Calculated properties

r2SCAN gives Ba5Rh2 (C2/c) a C<sub>44</sub> of 9.1 GPa, a C<sub>55</sub> of 9.2 GPa, a C<sub>66</sub> of 2.9 GPa, a C<sub>15</sub> of -0.7 GPa, a C<sub>25</sub> of -4.3 GPa and a C<sub>35</sub> of -3.0 GPa.
r2SCAN+U gives Ca9Y3Co4O24 (P1) a C<sub>24</sub> of -6.6 GPa, a C<sub>25</sub> of -21.0 GPa, a C<sub>26</sub> of -2.3 GPa, a C<sub>34</sub> of -8.2 GPa, a C<sub>35</sub> of -1.0 GPa and a C<sub>36</sub> of -14.3 GPa.
r2SCAN gives monoclinic C<sub>2</sub>GeS<sub>3</sub>Sc<sub>6</sub> (C2/m) a C<sub>11</sub> of 200 GPa, a C<sub>12</sub> of 47.1 GPa, a C<sub>13</sub> of 61.6 GPa, a C<sub>22</sub> of 211 GPa, a C<sub>23</sub> of 78.1 GPa and a C<sub>33</sub> of 197 GPa.
r2SCAN gives rhombohedral AlCu<sub>2</sub>IrSc<sub>4</sub> (R-3m) a C<sub>11</sub> of 173 GPa, a C<sub>12</sub> of 85.4 GPa, a C<sub>13</sub> of 58.4 GPa, a C<sub>33</sub> of 199 GPa, a C<sub>44</sub> of 45.5 GPa and a C<sub>14</sub> of -12.3 GPa.
r2SCAN predicts that triclinic Ca<sub>2</sub>O<sub>8</sub>Sb<sub>2</sub> (P-1) has a C<sub>24</sub> of -1.3 GPa, a C<sub>25</sub> of 5.5 GPa, a C<sub>26</sub> of -13.9 GPa, a C<sub>34</sub> of 3.3 GPa, a C<sub>35</sub> of 13.1 GPa and a C<sub>36</sub> of 6.3 GPa.
r2SCAN predicts that AgCu2TeSe (P21/m) has a C<sub>44</sub> of 5.0 GPa, a C<sub>55</sub> of 5.0 GPa, a C<sub>66</sub> of 8.0 GPa, a C<sub>15</sub> of 3.6 GPa, a C<sub>25</sub> of 3.8 GPa and a C<sub>35</sub> of 1.6 GPa.
r2SCAN gives orthorhombic Al<sub>5</sub>NiPtSr (Imm2) a C<sub>44</sub> of 47.9 GPa, a C<sub>55</sub> of 54.4 GPa and a C<sub>66</sub> of 75.7 GPa.
r2SCAN+rVV10 predicts that triclinic Cl<sub>6</sub>HfTe<sub>4</sub> (P-1) has a C<sub>45</sub> of -1.5 GPa, a C<sub>46</sub> of 0.3 GPa and a C<sub>56</sub> of -0.8 GPa.
r2SCAN gives rhombohedral Ca<sub>3</sub>F<sub>3</sub>Se (R-3) a C<sub>15</sub> of -0.1 GPa.
r2SCAN predicts that BaIrPtGe2 (I-4m2) has a C<sub>11</sub> of 164 GPa, a C<sub>12</sub> of 64.4 GPa, a C<sub>13</sub> of 52.7 GPa, a C<sub>33</sub> of 82.5 GPa, a C<sub>44</sub> of 37.1 GPa and a C<sub>66</sub> of 75.3 GPa.
r2SCAN gives monoclinic Nb<sub>2</sub>Se<sub>4</sub>V (C2/m) a C<sub>44</sub> of 59.2 GPa, a C<sub>55</sub> of 55.4 GPa, a C<sub>66</sub> of 47.3 GPa, a C<sub>15</sub> of -8.0 GPa, a C<sub>25</sub> of 9.7 GPa and a C<sub>35</sub> of 10.1 GPa.
r2SCAN+rVV10 gives monoclinic La<sub>6</sub>P<sub>2</sub>Se<sub>3</sub>Si (C2/m) a C<sub>11</sub> of 162 GPa, a C<sub>12</sub> of 25.5 GPa, a C<sub>13</sub> of 30.5 GPa, a C<sub>22</sub> of 127 GPa, a C<sub>23</sub> of 67.4 GPa and a C<sub>33</sub> of 120 GPa.
r2SCAN predicts that tetragonal neodymium oxytelluride (Nd<sub>2</sub>O<sub>2</sub>Te) (I4/mmm) has a C<sub>11</sub> of 173 GPa, a C<sub>12</sub> of 42.8 GPa, a C<sub>13</sub> of 41.4 GPa, a C<sub>33</sub> of 119 GPa, a C<sub>44</sub> of 22.4 GPa and a C<sub>66</sub> of 55.1 GPa.
r2SCAN gives Ti2NbGa3 (Cmmm) a C<sub>44</sub> of 119 GPa, a C<sub>55</sub> of 117 GPa and a C<sub>66</sub> of 94.5 GPa.
r2SCAN+U predicts that Ca3MgMnO6 (R-3c) has a C<sub>11</sub> of 238 GPa, a C<sub>12</sub> of 87.6 GPa, a C<sub>13</sub> of 57.3 GPa, a C<sub>33</sub> of 321 GPa, a C<sub>44</sub> of 76.5 GPa and a C<sub>14</sub> of 9.0 GPa.
r2SCAN+rVV10 gives triclinic C<sub>18</sub>H<sub>20</sub>Li<sub>2</sub>O<sub>12</sub> (P-1) a C<sub>24</sub> of 3.2 GPa, a C<sub>25</sub> of 0.0 GPa, a C<sub>26</sub> of -0.5 GPa, a C<sub>34</sub> of 8.5 GPa, a C<sub>35</sub> of 14.7 GPa and a C<sub>36</sub> of 2.8 GPa.